Simulation summary

With HSE, we obtain for a defect pair of C-site B and Si-site P in 3C-carborundum (space group F4̄3m, cubic) (3C polytype, charge +1, spin 1/2, about Cs symmetry, nucleus: Si with 3 C at 1.87 to 1.90 Å and 1 B at 2.01 Å, 2.01 Å from the atom with the most spin, mean of 2 alike) (remark: probably depends on the cell's size; the isotropic part lacks core polarization) a ²⁹Si A-tensor principal component of least magnitude of 9.04 MHz, an intermediate-magnitude principal value of the ²⁹Si hyperfine tensor of 10.8 MHz and a ²⁹Si HF tensor principal value Aii (largest in magnitude) of -35.6 MHz.
Calculations on interstitial Co in diamond cubic Si (space group Fd-3m) (charge 0, spin 1/2, about D3d symmetry, nucleus: Si with 4 Si at 2.35 to 2.36 Å, 7.05 Å from the atom with the most spin, mean of 12 alike) with HSE (remark: not HSE06's ground state; the isotropic part lacks core polarization) yield a ²⁹Si A-tensor principal component of least magnitude of 0.92 MHz, an intermediate-magnitude principal value of the ²⁹Si hyperfine tensor of 1.11 MHz and a ²⁹Si HF tensor principal value Aii (largest in magnitude) of 1.15 MHz.
With HSE, we obtain for Sb on Hf's site in HfSiO4 (space group I41/amd) (charge 0, spin 1/2, about D2d symmetry, nucleus: Si with 4 O at 1.62 to 1.63 Å, 3.63 Å from the atom with the most spin, mean of 4 alike) (remark: this charge is never the stable one; the isotropic part lacks core polarization) a ²⁹Si A-tensor principal component of least magnitude of -11.9 MHz, an intermediate-magnitude principal value of the ²⁹Si hyperfine tensor of -11.9 MHz and a ²⁹Si HF tensor principal value Aii (largest in magnitude) of -16.8 MHz.
With HSE, we obtain for a defect pair of O-site F and an O vacancy in zircon-type ZrSiO₄ (charge 0, spin 1/2, about Cs symmetry, nucleus: Si with 2 O at 1.68 Å, with the most spin) (remark: this charge is never the stable one; the isotropic part lacks core polarization) a ²⁹Si A-tensor principal component of least magnitude of 58.3 MHz, an intermediate-magnitude principal value of the ²⁹Si hyperfine tensor of 63.8 MHz and a ²⁹Si HF tensor principal value Aii (largest in magnitude) of -85.2 MHz.
With HSE, we obtain for Si-site vanadium in beta-trisilicon tetranitride (charge 0, spin 1/2, about Cs symmetry, nucleus: Si with 4 N at 1.72 to 1.73 Å, 3.08 Å from the atom with the most spin) (remark: the isotropic part lacks core polarization) a ²⁹Si A-tensor principal component of least magnitude of -13.6 MHz, an intermediate-magnitude principal value of the ²⁹Si hyperfine tensor of -13.8 MHz and a ²⁹Si HF tensor principal value Aii (largest in magnitude) of -17.9 MHz.
Calculations on a W interstitial defect in zinc-blende GeSi (space group F4̄3m, cubic) (an ordered alloy, charge +1, spin 1/2, about C3v symmetry, nucleus: Si with 4 Ge at 2.40 to 2.41 Å, 6.04 Å from the atom with the most spin, mean of 3 alike) with HSE (remark: sensitive to the k-mesh; the isotropic part lacks core polarization) yield a ²⁹Si A-tensor principal component of least magnitude of -5.00 MHz, an intermediate-magnitude principal value of the ²⁹Si hyperfine tensor of -5.01 MHz and a ²⁹Si HF tensor principal value Aii (largest in magnitude) of -8.13 MHz.
With HSE, we obtain for a defect pair of Al-site Si and an Al vacancy in alpha-aluminum(III) oxide (space group R3̄c, rhombohedral) (charge -1, spin 1/2, about C1 symmetry, nucleus: Si with 6 O at 1.75 to 1.88 Å, part of the defect, 7.92 Å from the atom with the most spin) (remark: the isotropic part lacks core polarization) a ²⁹Si A-tensor principal component of least magnitude of 0.00 MHz, an intermediate-magnitude principal value of the ²⁹Si hyperfine tensor of 0.28 MHz and a ²⁹Si HF tensor principal value Aii (largest in magnitude) of 0.30 MHz.
With HSE, we obtain for a defect pair of O-site C and O-site S in α-quartz silicon(IV) oxide (charge +1, spin 1/2, about C1 symmetry, nucleus: Si with 3 O at 1.61 Å and 1 C at 1.86 Å, 1.86 Å from the atom with the most spin) (remark: the isotropic part lacks core polarization) a ²⁹Si A-tensor principal component of least magnitude of 38.3 MHz, an intermediate-magnitude principal value of the ²⁹Si hyperfine tensor of 39.4 MHz and a ²⁹Si HF tensor principal value Aii (largest in magnitude) of 41.9 MHz.
Calculations on a defect pair of Si-site B and Si-site P in sinoite (disilicon dinitride oxide) (charge +1, spin 1/2, about C1 symmetry, nucleus: Si with 1 O at 1.60 Å and 3 N at 1.70 to 1.81 Å, 1.81 Å from the atom with the most spin) with HSE (remark: not fully relaxed; the isotropic part lacks core polarization) yield a ²⁹Si A-tensor principal component of least magnitude of 26.9 MHz, an intermediate-magnitude principal value of the ²⁹Si hyperfine tensor of 27.4 MHz and a ²⁹Si HF tensor principal value Aii (largest in magnitude) of 28.2 MHz.